Relaxed structures from a DFT study of Si on Al's site next to a vacancy of Al in Al2O3 (R-3c)

They can include metastable forms, forms that only their symmetry keeps from distorting, and reference structures, such as a clean host or a free molecule. Many lattices were held, and may come from another functional. Learned potentials proposed many of the starting structures, and made any amorphous part.

A supercell with the defect (30 Al, 48 O and 1 Si atoms, net moment 2 μB), relaxed in r2SCAN:
79
Lattice="4.7596 8.2438 0 9.5191 0 0 4.7596 -2.7479 -8.6642" pbc="T T T"
Al 9.513 0.007 -8.406
Al 14.278 -0.007 -8.432
Al 11.892 4.114 -8.396
Al 16.666 4.133 -8.412
O 5.683 -1.376 -7.592
O 10.443 -1.377 -7.598
O 12.628 -0.111 -7.593
O 10.245 1.493 -7.587
O 15.007 1.481 -7.588
O 8.065 2.753 -7.586
O 10.246 4.006 -7.585
O 14.998 4.009 -7.602
O 12.635 5.611 -7.605
O 7.853 -0.101 -7.538
O 12.821 2.73 -7.54
O 17.406 5.618 -7.538
Al 7.127 1.39 -6.743
Al 11.895 1.353 -6.742
Al 9.537 5.503 -6.74
Al 14.282 5.498 -6.747
Al 9.519 2.75 -6.253
Al 7.125 -1.36 -6.244
Al 11.916 -1.365 -6.249
Al 14.277 2.73 -6.24
O 11.144 0.121 -5.459
O 6.434 2.656 -5.461
O 10.985 5.469 -5.461
O 8.782 -1.491 -5.419
O 4.06 -1.409 -5.385
O 6.331 0.099 -5.385
O 13.408 1.311 -5.385
O 8.585 1.369 -5.422
O 11.184 2.628 -5.422
O 8.793 4.25 -5.421
O 13.559 4.229 -5.418
O 15.737 5.507 -5.419
Al 9.517 -0.01 -4.579
Al 7.131 4.131 -4.58
Al 11.909 4.128 -4.576
Si 4.762 0.002 -4.359
Al 7.153 1.38 -4.112
Al 11.888 1.385 -4.113
Al 9.518 5.483 -4.112
Al 14.275 5.496 -4.075
O 3.288 0.003 -3.395
O 5.498 1.276 -3.4
O 10.25 6.969 -3.396
O 8.057 0 -3.26
O 10.244 1.263 -3.265
O 7.874 2.866 -3.265
O 12.634 2.858 -3.258
O 5.679 4.107 -3.254
O 10.443 4.116 -3.266
O 7.869 5.392 -3.259
O 12.611 5.399 -3.255
O 15.022 6.989 -3.257
Al 7.215 6.949 -2.452
Al 4.786 2.631 -2.438
Al 9.523 2.747 -2.413
Al 11.782 6.917 -2.431
Al 9.517 -0.011 -1.945
Al 7.135 4.124 -1.948
Al 11.912 4.131 -1.946
O 1.667 -0.111 -1.109
O 8.804 1.485 -1.087
O 6.218 2.739 -1.108
O 10.977 2.758 -1.087
O 4.029 4.019 -1.086
O 8.79 4.003 -1.087
O 6.428 5.605 -1.084
O 11.161 5.612 -1.105
O 8.499 6.716 -1.054
O 13.367 6.865 -1.09
O 6.564 -0.127 -1.047
O 3.966 1.636 -1.049
Al 2.354 1.364 -0.237
Al 7.139 1.395 -0.243
Al 4.76 5.497 -0.227
Al 9.555 5.463 -0.223

A supercell with the defect (30 Al, 48 O and 1 Si atoms, net moment 2 μB), relaxed in HSE06:
79
Lattice="4.7596 8.2438 0 9.5191 0 0 4.7596 -2.7479 -8.6642" pbc="T T T"
Al 9.537 0.019 -8.379
Al 14.256 -0.016 -8.431
Al 11.886 4.108 -8.378
Al 16.681 4.155 -8.445
O 5.68 -1.377 -7.586
O 10.433 -1.376 -7.601
O 12.617 -0.113 -7.598
O 10.255 1.502 -7.59
O 15.01 1.464 -7.581
O 8.071 2.752 -7.593
O 10.254 4.006 -7.575
O 15.003 3.994 -7.597
O 12.648 5.61 -7.628
O 7.856 -0.106 -7.54
O 12.829 2.727 -7.539
O 17.414 5.622 -7.532
Al 14.292 5.491 -6.753
Al 7.134 1.396 -6.747
Al 11.904 1.352 -6.74
Al 9.534 5.501 -6.734
Al 11.922 -1.361 -6.263
Al 9.522 2.754 -6.253
Al 7.128 -1.353 -6.226
Al 14.284 2.731 -6.232
O 11.147 0.122 -5.461
O 6.44 2.658 -5.457
O 10.991 5.471 -5.463
O 8.784 -1.49 -5.421
O 4.065 -1.401 -5.383
O 6.333 0.103 -5.38
O 13.413 1.308 -5.382
O 8.589 1.371 -5.425
O 11.19 2.628 -5.422
O 13.56 4.231 -5.419
O 8.8 4.253 -5.418
O 15.739 5.511 -5.425
Al 9.52 -0.005 -4.576
Al 7.136 4.14 -4.587
Al 11.911 4.131 -4.575
Si 4.763 0 -4.361
Al 7.157 1.38 -4.11
Al 11.893 1.384 -4.113
Al 9.527 5.487 -4.108
Al 14.265 5.504 -4.079
O 3.293 0.007 -3.387
O 5.496 1.281 -3.404
O 10.249 6.975 -3.399
O 8.064 0.004 -3.261
O 10.252 1.259 -3.265
O 7.877 2.869 -3.263
O 12.643 2.859 -3.262
O 5.688 4.123 -3.259
O 10.445 4.112 -3.267
O 7.875 5.395 -3.262
O 12.61 5.401 -3.25
O 15.024 6.989 -3.264
Al 4.813 2.667 -2.476
Al 7.194 6.948 -2.479
Al 9.531 2.737 -2.413
Al 11.763 6.958 -2.396
Al 11.911 4.136 -1.953
Al 9.509 -0.028 -1.934
Al 7.153 4.119 -1.946
O 1.679 -0.115 -1.108
O 8.811 1.481 -1.088
O 3.94 1.673 -1.06
O 6.215 2.734 -1.116
O 10.983 2.753 -1.087
O 4.032 3.973 -1.087
O 8.799 3.999 -1.082
O 6.465 5.607 -1.081
O 11.166 5.596 -1.103
O 8.497 6.682 -1.062
O 13.41 6.834 -1.082
O 6.529 -0.145 -1.037
Al 7.122 1.345 -0.283
Al 2.311 1.364 -0.209
Al 9.586 5.437 -0.2
Al 4.767 5.495 -0.234

A supercell with the defect (30 Al, 48 O and 1 Si atoms, net moment 2 μB), relaxed in PBEsol:
79
Lattice="4.7596 8.2438 0 9.5191 0 0 4.7596 -2.7479 -8.6642" pbc="T T T"
Al 9.51 -0.001 -8.407
Al 14.28 -0.002 -8.43
Al 11.904 4.115 -8.406
Al 16.658 4.131 -8.407
O 5.684 -1.374 -7.592
O 10.447 -1.381 -7.595
O 12.628 -0.113 -7.592
O 10.241 1.489 -7.585
O 15.005 1.486 -7.59
O 8.066 2.755 -7.586
O 10.249 4.004 -7.586
O 14.996 4.008 -7.595
O 12.632 5.616 -7.597
O 7.852 -0.1 -7.537
O 12.82 2.729 -7.539
O 17.405 5.617 -7.538
Al 7.125 1.391 -6.748
Al 11.893 1.352 -6.747
Al 9.54 5.501 -6.746
Al 14.28 5.497 -6.745
Al 9.519 2.749 -6.251
Al 7.125 -1.361 -6.246
Al 11.916 -1.367 -6.247
Al 14.277 2.73 -6.244
O 11.145 0.122 -5.458
O 6.433 2.652 -5.458
O 10.983 5.47 -5.458
O 8.782 -1.493 -5.417
O 4.062 -1.407 -5.384
O 6.326 0.098 -5.384
O 13.409 1.307 -5.385
O 8.583 1.367 -5.422
O 11.185 2.627 -5.422
O 13.56 4.229 -5.416
O 8.792 4.25 -5.422
O 15.735 5.507 -5.416
Al 9.518 -0.012 -4.58
Al 7.129 4.129 -4.579
Al 11.91 4.128 -4.577
Si 4.76 0.002 -4.375
Al 7.155 1.379 -4.11
Al 11.886 1.387 -4.11
Al 9.514 5.478 -4.109
Al 14.277 5.496 -4.068
O 3.289 0.003 -3.394
O 5.496 1.271 -3.394
O 10.247 6.971 -3.394
O 8.058 -0.002 -3.261
O 10.242 1.264 -3.265
O 7.871 2.865 -3.265
O 12.631 2.86 -3.259
O 5.676 4.101 -3.253
O 10.442 4.116 -3.265
O 7.865 5.386 -3.26
O 12.609 5.4 -3.254
O 15.027 6.99 -3.254
Al 4.778 2.628 -2.429
Al 9.52 2.748 -2.412
Al 7.231 6.943 -2.433
Al 11.786 6.916 -2.429
Al 9.522 -0.01 -1.945
Al 7.13 4.124 -1.943
Al 11.909 4.131 -1.942
O 1.663 -0.11 -1.106
O 8.805 1.485 -1.087
O 6.217 2.738 -1.104
O 10.974 2.759 -1.087
O 4.029 4.022 -1.089
O 8.787 3.999 -1.088
O 6.409 5.602 -1.088
O 11.162 5.614 -1.104
O 8.501 6.729 -1.055
O 13.363 6.865 -1.096
O 6.57 -0.129 -1.049
O 3.968 1.635 -1.049
Al 2.362 1.365 -0.244
Al 7.142 1.393 -0.245
Al 4.76 5.496 -0.226
Al 9.539 5.479 -0.241

A supercell with the defect (30 Al, 48 O and 1 Si atoms, net moment 2 μB), relaxed in RPBE:
79
Lattice="4.7596 8.2438 0 9.5191 0 0 4.7596 -2.7479 -8.6642" pbc="T T T"
Al 9.51 -0.002 -8.411
Al 14.28 -0.003 -8.431
Al 11.904 4.115 -8.408
Al 16.658 4.132 -8.41
O 5.68 -1.375 -7.593
O 10.441 -1.38 -7.597
O 12.63 -0.109 -7.593
O 10.243 1.486 -7.587
O 15.008 1.482 -7.591
O 8.061 2.755 -7.588
O 10.251 4.008 -7.588
O 14.999 4.012 -7.596
O 12.635 5.611 -7.599
O 7.854 -0.099 -7.541
O 12.817 2.73 -7.543
O 17.406 5.614 -7.542
Al 7.126 1.39 -6.749
Al 11.893 1.353 -6.748
Al 9.539 5.501 -6.747
Al 14.28 5.497 -6.746
Al 9.519 2.749 -6.253
Al 7.125 -1.362 -6.246
Al 11.916 -1.366 -6.247
Al 14.277 2.729 -6.244
O 11.144 0.119 -5.457
O 6.431 2.656 -5.458
O 10.987 5.47 -5.457
O 8.78 -1.489 -5.417
O 4.059 -1.404 -5.384
O 6.326 0.095 -5.384
O 13.413 1.308 -5.385
O 8.588 1.367 -5.423
O 11.184 2.631 -5.423
O 8.79 4.247 -5.423
O 13.558 4.225 -5.416
O 15.74 5.507 -5.417
Al 9.518 -0.012 -4.58
Al 7.129 4.129 -4.579
Al 11.91 4.128 -4.577
Si 4.76 0.002 -4.367
Al 7.154 1.379 -4.11
Al 11.887 1.386 -4.11
Al 9.514 5.479 -4.109
Al 14.277 5.496 -4.068
O 3.29 0.009 -3.385
O 5.501 1.269 -3.386
O 10.243 6.968 -3.385
O 8.053 -0.002 -3.259
O 10.244 1.267 -3.266
O 7.873 2.862 -3.265
O 12.634 2.856 -3.258
O 5.672 4.101 -3.253
O 10.439 4.116 -3.265
O 7.867 5.391 -3.259
O 12.611 5.404 -3.254
O 15.029 6.986 -3.254
Al 4.78 2.626 -2.431
Al 9.52 2.748 -2.413
Al 7.231 6.946 -2.435
Al 11.783 6.916 -2.43
Al 9.521 -0.011 -1.945
Al 7.13 4.126 -1.943
Al 11.91 4.13 -1.943
O 1.661 -0.107 -1.107
O 6.544 -0.122 -1.054
O 8.801 1.481 -1.088
O 3.974 1.61 -1.055
O 6.22 2.739 -1.106
O 10.98 2.757 -1.088
O 4.027 4.02 -1.088
O 8.786 4.005 -1.089
O 6.413 5.602 -1.087
O 11.16 5.611 -1.105
O 8.519 6.747 -1.06
O 13.363 6.867 -1.095
Al 2.363 1.362 -0.244
Al 7.139 1.393 -0.246
Al 4.76 5.496 -0.23
Al 9.542 5.481 -0.241
